Computed values

crystal, theory, remark, result
single Ga adatom on a MoSe2 monolayer, transition-state theory on rev-vdW-DF2 with r2SCAN+rVV10's prefactor, the same calculation in r2SCAN+rVV10 missed its lab check on barriers, site-to-site jump frequency per path along the easiest direction at 25 °C 2.3e+10 s⁻¹; site-to-site jump frequency per path along the easiest direction at 100 °C 6.5e+10 s⁻¹
single Ni atom adsorbed on Ta(110) at a biaxial strain of −3%, transition-state theory on PBEsol with r2SCAN+rVV10's prefactor, not checked against measurements, site-to-site jump frequency per path along the easiest direction at 25 °C 20000 s⁻¹; site-to-site jump frequency per path along the easiest direction at 100 °C 790000 s⁻¹; site-to-site jump frequency per path along the easiest direction at 250 °C 5.3e+07 s⁻¹; site-to-site jump frequency per path along the easiest direction at 400 °C 5.5e+08 s⁻¹
individual Re atom on an uncovered AlN(10-10) substrate, transition-state theory on r2SCAN+rVV10, this method missed its lab check on barriers; assumes that the spin changes freely along the path; functionals disagree on its spin, site-to-site jump frequency per path along the easiest direction at 25 °C 1.2e+08 s⁻¹; site-to-site jump frequency per path along the easiest direction at 100 °C 8.7e+08 s⁻¹; site-to-site jump frequency per path along the easiest direction at 250 °C 8e+09 s⁻¹; site-to-site jump frequency per path along the easiest direction at 400 °C 2.8e+10 s⁻¹
W monomer on a monolayer of Ru strained pseudomorphically to Ir(111), transition-state theory on RPBE with r2SCAN+rVV10's prefactor, not checked against measurements; the added element's arrangement is assumed, site-to-site jump frequency per path along the easiest direction at 25 °C 160 s⁻¹; site-to-site jump frequency per path along the easiest direction at 100 °C 17000 s⁻¹; site-to-site jump frequency per path along the easiest direction at 250 °C 3.7e+06 s⁻¹; site-to-site jump frequency per path along the easiest direction at 400 °C 7.3e+07 s⁻¹
H adatom on Au(100), transition-state theory on r2SCAN+rVV10, this method missed its lab check on barriers, site-to-site jump frequency per path along the easiest direction at 25 °C 2.5e+09 s⁻¹; site-to-site jump frequency per path along the easiest direction at 100 °C 1.5e+10 s⁻¹; site-to-site jump frequency per path along the easiest direction at 250 °C 1.2e+11 s⁻¹; site-to-site jump frequency per path along the easiest direction at 400 °C 3.8e+11 s⁻¹
single Cu adatom on the Cu/Al(111) surface alloy with 25% Cu in the top layer, transition-state theory on r2SCAN+rVV10, "not checked against measurements; the adatom is partly embedded, or the surface buckles under it; the added element's arrangement is assumed", site-to-site jump frequency per path along the easiest direction at 25 °C 0.042 s⁻¹; site-to-site jump frequency per path along the easiest direction at 100 °C 27 s⁻¹; site-to-site jump frequency per path along the easiest direction at 250 °C 45000 s⁻¹; site-to-site jump frequency per path along the easiest direction at 400 °C 2.7e+06 s⁻¹
isolated Ti atom adsorbed on 1L-WSe2 at +3% biaxial strain, transition-state theory on r2SCAN+rVV10, this method missed its lab check on barriers, site-to-site jump frequency per path along the easiest direction at 25 °C 1.5e+06 s⁻¹; site-to-site jump frequency per path along the easiest direction at 100 °C 3.5e+07 s⁻¹; site-to-site jump frequency per path along the easiest direction at 250 °C 1.3e+09 s⁻¹; site-to-site jump frequency per path along the easiest direction at 400 °C 1e+10 s⁻¹
single Ag atom adsorbed on Pt(111) at a biaxial strain of −1.5%, transition-state theory on PBEsol with r2SCAN+rVV10's prefactor, "not checked against measurements; only a scale, as the barrier is under 3 kT", site-to-site jump frequency per path along the easiest direction at 250 °C 1.1e+11 s⁻¹; site-to-site jump frequency per path along the easiest direction at 400 °C 1.9e+11 s⁻¹
"isolated Ta_ad on Mo(110) (biaxial tension, ε = 3%)", transition-state theory on RPBE with r2SCAN+rVV10's prefactor, not checked against measurements, site-to-site jump frequency per path along the easiest direction at 25 °C 870 s⁻¹; site-to-site jump frequency per path along the easiest direction at 100 °C 61000 s⁻¹; site-to-site jump frequency per path along the easiest direction at 250 °C 7.8e+06 s⁻¹; site-to-site jump frequency per path along the easiest direction at 400 °C 1.1e+08 s⁻¹
single Zn adatom on the bare wurtzite ZnO(10-10) surface, transition-state theory on rev-vdW-DF2 with r2SCAN+rVV10's prefactor, the same calculation in r2SCAN+rVV10 missed its lab check on barriers, site-to-site jump frequency per path along the easiest direction at 25 °C 4.5e+07 s⁻¹; site-to-site jump frequency per path along the easiest direction at 100 °C 4.2e+08 s⁻¹; site-to-site jump frequency per path along the easiest direction at 250 °C 5.4e+09 s⁻¹; site-to-site jump frequency per path along the easiest direction at 400 °C 2.2e+10 s⁻¹